Computed values

Compound & Space group & Theory & Energy offset between the first and second valence bands [eV] \\
\hline
Ga$_{2}$TeS$_{2}$ & #109 & r²SCAN+rVV10 & 0.00 \\
K3Sm2YSe6 & C2/m & r²SCAN+rVV10 & 0.00 \\